Calculated properties

BaNbF7 (space group P21/m)
functional: DFT (r2SCAN)
root mean square displacement (RMSD) of F along the crystallographic a axis at 298 K: 0.143 angstrom
root-mean-square displacement of fluorine atoms along b at 298 K: 0.153 angstrom
F c-axis RMS displacement at 298 K: 0.148 angstrom

B27 FeB
functional: DFT (r2SCAN)
root mean square displacement (RMSD) of Fe along the crystallographic a axis at 298 K: 0.057 angstrom
root-mean-square displacement of iron atoms along b at 298 K: 0.057 angstrom
Fe c-axis RMS displacement at 298 K: 0.053 angstrom
root mean square displacement (RMSD) of B along the crystallographic a axis at 298 K: 0.066 angstrom
root-mean-square displacement of boron atoms along b at 298 K: 0.059 angstrom
B c-axis RMS displacement at 298 K: 0.066 angstrom

BaSCNCl (space group P21/m)
functional: DFT (r2SCAN)
root mean square displacement (RMSD) of Cl along the crystallographic a axis at 298 K: 0.127 angstrom
root-mean-square displacement of chlorine atoms along b at 298 K: 0.138 angstrom
Cl c-axis RMS displacement at 298 K: 0.138 angstrom

Ag2CaSe2 (space group P-3m1)
functional: DFT (r2SCAN)
Ag c-axis RMS displacement at 298 K: 0.143 angstrom
rms displacement of Ag perpendicular to c at 298 K: 0.154 angstrom
Ca c-axis RMS displacement at 298 K: 0.116 angstrom
rms displacement of Ca perpendicular to c at 298 K: 0.110 angstrom
Se c-axis RMS displacement at 298 K: 0.101 angstrom
rms displacement of Se perpendicular to c at 298 K: 0.105 angstrom

Ag2Ba2AsP (space group P-6m2)
functional: r²SCAN+rVV10
P c-axis RMS displacement at 298 K: 0.123 angstrom
rms displacement of P perpendicular to c at 298 K: 0.086 angstrom

AlGaAg2O4 (space group I-4)
functional: DFT (r2SCAN)
Ag c-axis RMS displacement at 298 K: 0.186 angstrom
rms displacement of Ag perpendicular to c at 298 K: 0.126 angstrom
Ga c-axis RMS displacement at 298 K: 0.094 angstrom
rms displacement of Ga perpendicular to c at 298 K: 0.087 angstrom
Al c-axis RMS displacement at 298 K: 0.091 angstrom
rms displacement of Al perpendicular to c at 298 K: 0.085 angstrom

Ta2MgO6 (space group Pmn21)
functional: DFT (r2SCAN)
root mean square displacement (RMSD) of O along the crystallographic a axis at 298 K: 0.075 angstrom
root-mean-square displacement of oxygen atoms along b at 298 K: 0.076 angstrom
O c-axis RMS displacement at 298 K: 0.077 angstrom

1T-Ta2CS2 (space group P-3m1)
functional: r²SCAN+rVV10
Ta c-axis RMS displacement at 298 K: 0.069 angstrom
rms displacement of Ta perpendicular to c at 298 K: 0.063 angstrom
C c-axis RMS displacement at 298 K: 0.076 angstrom
rms displacement of C perpendicular to c at 298 K: 0.066 angstrom
S c-axis RMS displacement at 298 K: 0.071 angstrom
rms displacement of S perpendicular to c at 298 K: 0.071 angstrom

In11Ni6La5 (space group Cmmm)
functional: DFT (r2SCAN)
root mean square displacement (RMSD) of La along the crystallographic a axis at 298 K: 0.087 angstrom
root-mean-square displacement of lanthanum atoms along b at 298 K: 0.093 angstrom
La c-axis RMS displacement at 298 K: 0.094 angstrom
root mean square displacement (RMSD) of Ni along the crystallographic a axis at 298 K: 0.104 angstrom
root-mean-square displacement of nickel atoms along b at 298 K: 0.099 angstrom
Ni c-axis RMS displacement at 298 K: 0.099 angstrom

Co10Ba3O17 (space group R-3m)
functional: r²SCAN+U
Ba c-axis RMS displacement at 298 K: 0.090 angstrom
rms displacement of Ba perpendicular to c at 298 K: 0.079 angstrom
Co c-axis RMS displacement at 298 K: 0.063 angstrom
rms displacement of Co perpendicular to c at 298 K: 0.060 angstrom
O c-axis RMS displacement at 298 K: 0.079 angstrom
rms displacement of O perpendicular to c at 298 K: 0.079 angstrom

FeOF (space group Pmn21)
functional: r²SCAN+U
root mean square displacement (RMSD) of Fe along the crystallographic a axis at 298 K: 0.064 angstrom
root-mean-square displacement of iron atoms along b at 298 K: 0.072 angstrom
Fe c-axis RMS displacement at 298 K: 0.070 angstrom
root mean square displacement (RMSD) of O along the crystallographic a axis at 298 K: 0.071 angstrom
root-mean-square displacement of oxygen atoms along b at 298 K: 0.090 angstrom
O c-axis RMS displacement at 298 K: 0.078 angstrom

TaPrNaKO5 (space group P4/nmm)
functional: DFT (r2SCAN)
K c-axis RMS displacement at 298 K: 0.207 angstrom
rms displacement of K perpendicular to c at 298 K: 0.130 angstrom
Na c-axis RMS displacement at 298 K: 0.093 angstrom
rms displacement of Na perpendicular to c at 298 K: 0.096 angstrom
Pr c-axis RMS displacement at 298 K: 0.083 angstrom
rms displacement of Pr perpendicular to c at 298 K: 0.068 angstrom

Fe2BaAs2 (space group I4/mmm)
functional: DFT (r2SCAN)
Ba c-axis RMS displacement at 298 K: 0.114 angstrom
rms displacement of Ba perpendicular to c at 298 K: 0.100 angstrom
Fe c-axis RMS displacement at 298 K: 0.095 angstrom
rms displacement of Fe perpendicular to c at 298 K: 0.089 angstrom
As c-axis RMS displacement at 298 K: 0.091 angstrom
rms displacement of As perpendicular to c at 298 K: 0.088 angstrom

NbSe3 (space group P21/m)
functional: r²SCAN+rVV10
root mean square displacement (RMSD) of Nb along the crystallographic a axis at 298 K: 0.079 angstrom
root-mean-square displacement of niobium atoms along b at 298 K: 0.076 angstrom
Nb c-axis RMS displacement at 298 K: 0.078 angstrom
root mean square displacement (RMSD) of Se along the crystallographic a axis at 298 K: 0.090 angstrom
root-mean-square displacement of selenium atoms along b at 298 K: 0.084 angstrom
Se c-axis RMS displacement at 298 K: 0.089 angstrom

Hg2As3Br (space group C2/c)
functional: r²SCAN+rVV10
root mean square displacement (RMSD) of Br along the crystallographic a axis at 298 K: 0.127 angstrom
root-mean-square displacement of bromine atoms along b at 298 K: 0.123 angstrom
Br c-axis RMS displacement at 298 K: 0.182 angstrom

BaCa3Se4 (space group P63/mmc)
functional: r²SCAN+rVV10
Ba c-axis RMS displacement at 298 K: 0.099 angstrom
rms displacement of Ba perpendicular to c at 298 K: 0.092 angstrom
Ca c-axis RMS displacement at 298 K: 0.096 angstrom
rms displacement of Ca perpendicular to c at 298 K: 0.097 angstrom
Se c-axis RMS displacement at 298 K: 0.092 angstrom
rms displacement of Se perpendicular to c at 298 K: 0.094 angstrom

TiBa2Se4 (space group P21/m)
functional: r²SCAN+rVV10
root mean square displacement (RMSD) of Se along the crystallographic a axis at 298 K: 0.130 angstrom
root-mean-square displacement of selenium atoms along b at 298 K: 0.138 angstrom
Se c-axis RMS displacement at 298 K: 0.120 angstrom

RhScZnO4 (space group Imma)
functional: DFT (r2SCAN)
root mean square displacement (RMSD) of Rh along the crystallographic a axis at 298 K: 0.053 angstrom
root-mean-square displacement of rhodium atoms along b at 298 K: 0.058 angstrom
Rh c-axis RMS displacement at 298 K: 0.057 angstrom
root mean square displacement (RMSD) of O along the crystallographic a axis at 298 K: 0.069 angstrom
root-mean-square displacement of oxygen atoms along b at 298 K: 0.073 angstrom
O c-axis RMS displacement at 298 K: 0.074 angstrom

GaAuZn2Te4 (space group I-42m)
functional: r²SCAN+rVV10
Te c-axis RMS displacement at 298 K: 0.112 angstrom
rms displacement of Te perpendicular to c at 298 K: 0.110 angstrom

SrCa(CO3)2 (space group Pmc21)
functional: DFT (r2SCAN)
root mean square displacement (RMSD) of Sr along the crystallographic a axis at 298 K: 0.092 angstrom
root-mean-square displacement of strontium atoms along b at 298 K: 0.082 angstrom
Sr c-axis RMS displacement at 298 K: 0.088 angstrom
root mean square displacement (RMSD) of Ca along the crystallographic a axis at 298 K: 0.091 angstrom
root-mean-square displacement of calcium atoms along b at 298 K: 0.099 angstrom
Ca c-axis RMS displacement at 298 K: 0.089 angstrom

CoMnAsO6 (space group C2/c)
functional: r²SCAN+U
root mean square displacement (RMSD) of Co along the crystallographic a axis at 298 K: 0.063 angstrom
root-mean-square displacement of cobalt atoms along b at 298 K: 0.063 angstrom
Co c-axis RMS displacement at 298 K: 0.062 angstrom
root mean square displacement (RMSD) of Mn along the crystallographic a axis at 298 K: 0.050 angstrom
root-mean-square displacement of manganese atoms along b at 298 K: 0.049 angstrom
Mn c-axis RMS displacement at 298 K: 0.059 angstrom

MnCa6N5 (space group P63/mcm)
functional: DFT (r2SCAN)
Ca c-axis RMS displacement at 298 K: 0.087 angstrom
rms displacement of Ca perpendicular to c at 298 K: 0.088 angstrom
Mn c-axis RMS displacement at 298 K: 0.076 angstrom
rms displacement of Mn perpendicular to c at 298 K: 0.065 angstrom
N c-axis RMS displacement at 298 K: 0.106 angstrom
rms displacement of N perpendicular to c at 298 K: 0.087 angstrom

Hf2ON2 (space group I4/mmm)
functional: DFT (r2SCAN)
Hf c-axis RMS displacement at 298 K: 0.067 angstrom
rms displacement of Hf perpendicular to c at 298 K: 0.062 angstrom
O c-axis RMS displacement at 298 K: 0.073 angstrom
rms displacement of O perpendicular to c at 298 K: 0.137 angstrom
N c-axis RMS displacement at 298 K: 0.096 angstrom
rms displacement of N perpendicular to c at 298 K: 0.066 angstrom

Ca5MgS6 (space group C2/m)
functional: DFT (r2SCAN)
root mean square displacement (RMSD) of S along the crystallographic a axis at 298 K: 0.087 angstrom
root-mean-square displacement of sulfur atoms along b at 298 K: 0.087 angstrom
S c-axis RMS displacement at 298 K: 0.088 angstrom

NiAc2O4 (space group I4/mmm)
functional: r²SCAN+U
Ni c-axis RMS displacement at 298 K: 0.110 angstrom
rms displacement of Ni perpendicular to c at 298 K: 0.054 angstrom
Ac c-axis RMS displacement at 298 K: 0.061 angstrom
rms displacement of Ac perpendicular to c at 298 K: 0.078 angstrom
O c-axis RMS displacement at 298 K: 0.094 angstrom
rms displacement of O perpendicular to c at 298 K: 0.103 angstrom

CaFe2Sb2P6O24 (space group R-3)
functional: r²SCAN+U
Ca c-axis RMS displacement at 298 K: 0.072 angstrom
rms displacement of Ca perpendicular to c at 298 K: 0.132 angstrom
Fe c-axis RMS displacement at 298 K: 0.063 angstrom
rms displacement of Fe perpendicular to c at 298 K: 0.075 angstrom
Sb c-axis RMS displacement at 298 K: 0.063 angstrom
rms displacement of Sb perpendicular to c at 298 K: 0.061 angstrom

La(CN2)F (space group Cmcm)
functional: DFT (r2SCAN)
root mean square displacement (RMSD) of La along the crystallographic a axis at 298 K: 0.069 angstrom
root-mean-square displacement of lanthanum atoms along b at 298 K: 0.083 angstrom
La c-axis RMS displacement at 298 K: 0.074 angstrom
root mean square displacement (RMSD) of C along the crystallographic a axis at 298 K: 0.090 angstrom
root-mean-square displacement of carbon atoms along b at 298 K: 0.078 angstrom
C c-axis RMS displacement at 298 K: 0.082 angstrom

Mg14CoVO16 (space group Pmmm)
functional: r²SCAN+U
root mean square displacement (RMSD) of Mg along the crystallographic a axis at 298 K: 0.064 angstrom
root-mean-square displacement of magnesium atoms along b at 298 K: 0.063 angstrom
Mg c-axis RMS displacement at 298 K: 0.064 angstrom
root mean square displacement (RMSD) of Co along the crystallographic a axis at 298 K: 0.059 angstrom
root-mean-square displacement of cobalt atoms along b at 298 K: 0.061 angstrom
Co c-axis RMS displacement at 298 K: 0.059 angstrom

Cr5RbS8 (space group C2/m)
functional: DFT (r2SCAN)
root mean square displacement (RMSD) of Rb along the crystallographic a axis at 298 K: 0.214 angstrom
root-mean-square displacement of rubidium atoms along b at 298 K: 0.121 angstrom
Rb c-axis RMS displacement at 298 K: 0.167 angstrom
root mean square displacement (RMSD) of Cr along the crystallographic a axis at 298 K: 0.076 angstrom
root-mean-square displacement of chromium atoms along b at 298 K: 0.071 angstrom
Cr c-axis RMS displacement at 298 K: 0.079 angstrom

SnIn4MnS8 (space group R3m)
functional: DFT (r2SCAN)
S c-axis RMS displacement at 298 K: 0.106 angstrom
rms displacement of S perpendicular to c at 298 K: 0.104 angstrom

In2CdGeAs4 (space group I-42m)
functional: r²SCAN+rVV10
Cd c-axis RMS displacement at 298 K: 0.132 angstrom
rms displacement of Cd perpendicular to c at 298 K: 0.125 angstrom
In c-axis RMS displacement at 298 K: 0.111 angstrom
rms displacement of In perpendicular to c at 298 K: 0.111 angstrom
Ge c-axis RMS displacement at 298 K: 0.093 angstrom
rms displacement of Ge perpendicular to c at 298 K: 0.097 angstrom

perite BiPbO2Cl
functional: DFT (r2SCAN)
root mean square displacement (RMSD) of Pb along the crystallographic a axis at 298 K: 0.100 angstrom
root-mean-square displacement of lead atoms along b at 298 K: 0.099 angstrom
Pb c-axis RMS displacement at 298 K: 0.100 angstrom
root mean square displacement (RMSD) of Bi along the crystallographic a axis at 298 K: 0.095 angstrom
root-mean-square displacement of bismuth atoms along b at 298 K: 0.092 angstrom
Bi c-axis RMS displacement at 298 K: 0.088 angstrom